formula & space group & system & functional & computed smallest direct gap [eV] \\
\hline
Hf$_{3}$PbO$_{8}$ & Immm, #71 & -1% biaxial strain in the (001) plane & HSE12 & 3.620 \\